formula & symmetry & case & method & remark & result \\
\hline
wurtzite AlN & P63mc & Fe on Al's site, charge +1, spin 2, about C3v symmetry, nucleus: Al with 4 N at 1.87 to 1.95 Å, 3.12 Å from the atom with the most spin, mean of 3 alike & DD-PBE0 on HSE06 geometries & the isotropic part lacks core polarization & ²⁷Al isotropic hyperfine coupling constant 4.93 MHz; b(²⁷Al) = (A∥ − A_iso)/2 0.74 MHz \\
near-interface V_O, a-Al2O3 on bixbyite In2O3(001) & - & at a depth of 5.2 Å in amorphous Al2O3 from interface 1 & TASK & one site in one model; shallow levels aren't counted; the defect moves or rebonds away from this site; a lower structure may be missing & thermodynamically stable charge state for all Fermi levels in the gap of bixbyite In2O3 2 e \\
amorphous gallium-zinc oxide (2:1 Ga:Zn) & - & O atom (bonded to 2 Ga and 1 Zn; to 2 Ga and 2 Zn without the defect; 3.10 Å from the defect) at interstitial H (charge -1; as H on metal; nearest metals Zn at 1.7 Å, Ga at 1.7 Å, Ga at 3.2 Å, Ga at 3.3 Å and Ga at 3.4 Å) & LAK on r2SCAN geometries & such values missed their lab check; a learned potential made the glass; usually not the lowest form at this charge; includes a lasting rearrangement of the glass & ¹⁷O QCC (C_Q) 4.52 MHz \\
gas-phase formation of SiF3N(CH3)2 and H2 from SiHF2N(CH3)2 and HF by protonolysis & - & - & ωB97M-V//ωB97X-D3(BJ) & - & H(products) − H(reactants) at 298 K -142.7 kJ mol⁻¹; ΔG_rxn (100 °C, 1 bar) -129.8 kJ mol⁻¹; ΔG_rxn (200 °C, 1 bar) -126.6 kJ mol⁻¹; ΔG_rxn (300 °C, 1 bar) -123.6 kJ mol⁻¹; ΔG_rxn (400 °C, 1 bar) -120.7 kJ mol⁻¹ \\